DFT results

The point defect O(i) in 4H-SiC [P63mc] (net spin 1 μB at charge +1 and 0 μB at charge 0, in a metastable form at charge 0) was studied in HSE06 + one-dimensional multiphonon theory (remark: the carrier changes its orbital on the way; from an extrapolated curve; such values missed their lab check badly, and real capture can be far faster), where its direct MPE hole capture cross section at 300 K (initial charge 0) equals 2.2e-17 cm², its direct MPE hole capture cross section at 150 K (initial charge 0) equals 1.3e-18 cm², its direct MPE hole capture cross section at 450 K (initial charge 0) equals 9.3e-17 cm², its hole capture coefficient C_p at 300 K by direct multiphonon capture, initial charge state 0 equals 2e-10 cm³/s and its E_a of the hole-capture cross-section σ_p(T) around 300 K (initial charge state q = 0) equals 0.10 eV.
Within HISS + one-dimensional multiphonon theory with HSE06 coupling, the point defect Rh(Hf) in monoclinic HfO2 [P21/c] (net spin 3 μB at charge +2 and 2 μB at charge +1) (remark: the same atoms are lower as another defect; the spin is unsure; a lower electronic state was found; the host also self-traps holes; such values missed their lab check badly, and real capture can be far faster) is found to have a direct MPE hole capture cross section at 300 K (initial charge +1) of 2.5e-19 cm².